gaseous Se(NHMe)(NEtMe), name: (ethylmethylamido)(methylamido)selenium
functional: binary-encounter-Bethe (BEB) theory on G0W0 levels//ωB97X-D3(BJ)
remark: this method missed its lab check
total electron ionization (EI) cross-section maximum: 21.7 Å²

bare Ir(111), surface Ir atom (bonded to H and 9 Ir; 0.1 Å above the adsorbate-free surface's top heavy atom) beside the adsorbed product of the step Et* → CH2=CH2* + H* (earlier: Et is adsorbed alone), coverage 0.98 per nm²
functional: RPBE ΔSCF on r2SCAN+rVV10 geometries
remark: the product may have lower forms
BE(Ir 4f7/2) relative to the Fermi edge with single-line experimental calibration: 60.56 eV
Ir 4f7/2 binding energy shift relative to the substrate peak: -0.25 eV

a regular Ga-O bond near the interface of amorphous SiO2 on β-Ga2O3(-201), 0.0 Å into the β-Ga2O3 from interface 1, total charge 0, reaction: Ga-O + H2O → Ga-OH + H-O
functional: HISS
remark: one path at one site in one model; the bonds that change differ from those named; not checked against measurements
E$_{IS}$ relative to neutral site + H$_2$O(g): -0.19 eV
apparent activation energy relative to the separated neutral site and gas-phase H$_2$O: 0.02 eV
E$_{FS}$ relative to neutral site + H$_2$O(g): -0.80 eV

otherwise H-covered Si(110), band of the antisymmetric Si-H stretch of SiH3 bonded to Si (one mode per cell) at the reacting site after the step Si2H6(g) → SiH3* + SiH3* (at two bonded surface atoms (bare Si and bare Ge)), 1.3 nm² cell
functional: r2SCAN+rVV10
remark: the product may have lower forms
harmonic frequency: 2200 cm^-1
anharmonic frequency (Morse estimate): 2123 cm^-1
harmonic wavenumber ν̃ of the deuterated analogue (D instead of H): 1589 cm^-1

clean m-HfO$_2$(001), C atom (in C2H5; bonded to 2 H and C, and to Hf of the surface) of reacted AlEt3 (split into C4H10Al (on Hf and O) and C2H5 (on Hf)), coverage 0.95 per nm²
functional: PBEsol ΔSCF on r2SCAN+rVV10 geometries
remark: not checked against measurements; the surface is metastable, as it has a lower form; other products may be lower
carbon 1s core-electron binding energy shift (ΔCEBE) from C bonded to 2 H, C and Al in an isolated Al(C₂H₅)₃ molecule: -0.89 eV

a shorted capacitor of tetragonal (P4mm) PbZr0.5Ti0.5O3 (001) between V(001) electrodes, 17 cation planes thick, ending in PbO, ordered alloy, bcc V strained to fit the film, single domain, planes counted from the interface that the polarization points away from
functional: r2SCAN+rVV10
remark: not checked against measurements; the electrode is strained by up to 5.3%; an interface reacted
average atoms-in-molecules (AIM) charge per cation in cation layer 13: 1.40 e
average atoms-in-molecules (AIM) charge per cation in cation layer 14: 2.46 e
average atoms-in-molecules (AIM) charge per cation in cation layer 15: 1.39 e
average atoms-in-molecules (AIM) charge per cation in cation layer 16: 2.45 e
average atoms-in-molecules (AIM) charge per cation in cation layer 17: 0.52 e

In-Ga-Zn oxide (amorphous, 1:3:2 metal atomic ratio), O atom (bonded to 1 In and 2 Ga; 2.70 Å from the defect) at an O vacancy (charge 0; the missing O was bonded to 3 Ga; nearest metals Ga at 1.6 Å, Ga at 2.5 Å, Zn at 2.6 Å, Ga at 2.6 Å and Ga at 3.3 Å)
functional: r2SCAN
remark: not checked against measurements; a learned potential made the glass; with the core hole its sign may differ
initial-state chemical shift of the O 1s binding energy from its mean in the defect-free film: 0.44 eV
initial-state contribution to the O 1s binding energy shift, referenced to the same atom with no defect present: 0.07 eV

a single Sb adatom on Rh(110)
functional: transition-state theory on PBEsol
remark: the same calculation in r2SCAN+rVV10 missed its lab check on barriers
jump rate per path along the easiest diffusion direction at 25 °C: 100 s⁻¹
jump rate per path along the easiest diffusion direction at 100 °C: 11000 s⁻¹
jump rate per path along the easiest diffusion direction at 250 °C: 2.5e+06 s⁻¹
jump rate per path along the easiest diffusion direction at 400 °C: 5e+07 s⁻¹

gaseous Co(EtCp)F⁻, anion of: (ethylcyclopentadienyl)fluorocobalt
functional: ωB97M-V//ωB97X-D3(BJ)
ground state multiplicity M: 3

adsorbate-free CoSi$_2$(111) cut to expose an intact Si-Co-Si sandwich layer, surface Co atom (bonded to 7 Si, and to I of the adsorbate; 0.6 Å below the adsorbate-free surface's top heavy atom) beside reacted TiI4 (split into I3Ti (on Co and Si) and I (on Co and Si)), coverage 0.91 per nm²
functional: r2SCAN on r2SCAN+rVV10 geometries
remark: other products may be lower
Bader charge on Co in the ground state: -1.02 e
net Bader charge of the core-ionized cobalt atom, core-hole charge included: -0.71 e

cubic Y2O3 (Ia-3), N on O's site next to a vacancy of Y, charge +1, spin 1/2, on the Y site with 6 O at a mean 2.28 Å, about C1 symmetry, nucleus: Y with 6 O at 2.16 to 2.80 Å, 3.72 Å from the atom with the most spin
functional: r2SCAN on HSE06 geometries
spin-up minus spin-down electron count in the atom's Voronoi cell: 0.003 electrons

clean (0001)-oriented α-Al$_2$O$_3$ surface, N atom (bonded to 2 C and Ta, and to Al of the surface; one of 2 alike) of intact adsorbed Ta(NtBu)(NEt2)3, coverage 0.73 per nm²
functional: r2SCAN+rVV10
remark: partly dissociated, with a bond stretched by over 18%
internuclear distance of the nitrogen-carbon bond: 1.48 Å
internuclear distance of the nitrogen-tantalum bond: 2.37 Å
N–Al(surf) bond length: 1.88 Å
vertical position with respect to the top non-H surface atom prior to adsorption: 2.3 Å

clean Cu(111), surface Cu atom (bonded to 9 Cu, and to I of the adsorbate; level with the adsorbate-free surface's top heavy atom; one of 8 alike) beside reacted GaI3 (split into GaI (on Cu) and 2 × I (on Cu)), coverage 1.14 per nm²
functional: r2SCAN ΔSCF on r2SCAN+rVV10 geometries
remark: its lab check passed, but had no case like this; other products may be lower
BE(Cu 2p3/2) relative to the Fermi edge with single-line experimental calibration: 932.70 eV
Cu 2p3/2 binding energy shift relative to the substrate peak: -0.10 eV
initial-state contribution to the Cu 2p3/2 core-level shift relative to the substrate peak: -0.24 eV
ΔBE_final(Cu 2p3/2) vs. substrate peak: 0.14 eV

H-terminated Si$_{0.25}$Ge$_{0.75}$(001)-(2×1) apart from the reaction site, pseudomorphically strained to Si (−3.0%), reaction B2H6(g) → BH3* + BH3(g) (dissociative adsorption) at the two atoms of one dimer (bare Si and bare Si), 2.36 nm² cell
functional: r2SCAN+rVV10
remark: one random arrangement of the alloy
ZPE contribution to the adsorption energy of the precursor state before reaction: 0.03 eV
zero-point energy correction to the reaction energy from the separated reactants to the separated products: -0.19 eV

the reaction SiF3* → SiF2* + F* on Si-terminated ZrSi2(021) (axes c < a < b)
functional: RPBE//rev-vdW-DF2
remark: not checked against measurements
reaction energy for separately adsorbed reactants and products: 0.03 eV

polar Pca2₁ phase of HfO$_2$ with 12.5 cat.% Ho and compensating vacancies on 3.12% of O sites, stress-free, one quasi-random Hf28Ho4O62 cell, single domain, axis 1 the long one and 3 along the polarization as counted from fluorite
functional: HSE06
remark: not checked against measurements
piezoelectric coefficient d$_{33}$: -0.7 pm/V
piezoelectric coefficient d$_{31}$: 0.1 pm/V
piezoelectric coefficient d$_{32}$: -2.3 pm/V
piezoelectric coefficient d$_{15}$: 1.9 pm/V
piezoelectric coefficient d$_{24}$: 7.3 pm/V
d33,f piezo coefficient of a clamped thin film (c-axis direction): -1.39 pm/V

dissociation of adsorbed CH$_2$CHCHCH$_2$ into CH$_2$CHCHCH* and H* on Al-terminated Ni$_2$Al$_3$(10$\bar{1}$1)
functional: RPBE//rev-vdW-DF2
remark: not checked against measurements
reaction energy for separately adsorbed reactants and products: 0.54 eV

intermediate of the gas-phase silylation Rh(hfac)(CO)2 + SiHCl3 → Rh(SiCl3)(CO)2 + Hhfac, singlet, whose only reacting bonds are the old Rh-O and the new Rh-Si; Hhfac: hexafluoroacetylacetone (enol), hfac: hexafluoroacetylacetonate
functional: ωB97X-D3(BJ)
r(Rh–O) of the scissile bond: 2.05 Å
Mayer bond order of the reaction's scissile Rh–O bond: 0.70
r(H–Si) of the scissile bond: 2.49 Å
Mayer bond order of the reaction's scissile H–Si bond: 0.06
separation of the rhodium and silicon atoms between which the reaction forms a bond: 2.29 Å
MBO(Rh–Si) for the bond formed during the reaction: 0.96

amorphous organosilicate dielectric (SiCOH) averaging 0.33 methyl groups per silicon atom (simulated as Si$_{30}$C$_{10}$O$_{55}$H$_{30}$), reaction Si-O + CH3OH → Si-OCH3 + H-O of one molecule with one Si-O bond, at one 1.63 Å bond picked for a low transition state, with the attacked Si bonded to 4 O, and the leaving O to 2 Si at an angle of 126° to the bond
functional: r2SCAN+rVV10
remark: this method missed its lab check on reaction energies; the glass is a bond-switching model
change in Gibbs free energy on reaction at 1 bar per gaseous species and 25 °C: 0.22 eV
change in Gibbs free energy on reaction at 1 bar per gaseous species and 400 °C: 0.87 eV
change in Gibbs free energy on reaction at 1 bar per gaseous species and 900 °C: 1.68 eV

AlN(10$\bar{1}$0) with OH and H coadsorbed one per site on all first-layer Al and N atoms respectively, band of the bend of OH bonded to Al (mixed with the Al-O stretch of OH bonded to Al; 3 modes per cell) at the reacting site before the step O-H* + Hf(NMe2)4 → O-Hf(NMe2)3* + HNMe2, 0.9 nm² cell
functional: PBEsol
remark: not checked against measurements
infrared band strength per cell for out-of-plane polarisation: 58 km/mol

WSi$_2$ (tungsten silicide) (#139), freestanding 2-nm-diameter nanowire oriented along the [110] direction, 106 atoms per repeat, as W36Si70, 300 K, current along the wire
functional: RPBE on rescaled r2SCAN geometries
remark: not checked against measurements
ballistic conductance at -0.2 eV relative to the Fermi level: 7.88 G₀
ballistic conductance at -0.1 eV relative to the Fermi level: 7.33 G₀
ballistic conductance at +0.1 eV relative to the Fermi level: 11.4 G₀
ballistic conductance at +0.2 eV relative to the Fermi level: 11.5 G₀

Ta(NtBu)(NEt2)3 adsorbed on Si0.5Ge0.5(100), with OH on each dimer's Si and H on its Ge, on alternate sides of the row, coverage 0.41 per nm², intact
functional: r2SCAN+rVV10
remark: one random arrangement of the alloy
net Bader charge of the adsorbate: 0.08 e
vacuum level shift ΔE$_{vac}$ due to adsorption: -0.14 eV

the transition state of the gas-phase silylation Zr(N(CH3)2)4 + Si2H6 → Zr(N(CH3)2)3(SiH3) + SiH3N(CH3)2, singlet path
functional: ωB97X-D3(BJ)
r_Zr–N (breaking bond): 2.32 Å
MBO(Zr–N) for the breaking bond: 0.35
Si···Si distance (breaking bond): 2.57 Å
breaking-bond Si-Si bond order (Mayer): 0.62
r_Zr–Si (forming bond): 2.90 Å
Mayer bond order of the forming Zr-Si bond: 0.42

Pb_Al at the Σ7 (321)[$\bar{1}$11] STGB in fcc Al, one Pb atom per 0.30 nm² of boundary, pulled along its normal at 0 K with the lateral lattice held, 52-site bicrystal 4.9 Å across at its narrowest with boundaries 14 Å apart, strain counted from the clean bicrystal's length, tension positive
functional: PBEsol
remark: not fully relaxed
normal stress under 20.25% tensile strain: 4.9 GPa
normal stress under 21% tensile strain: 5.0 GPa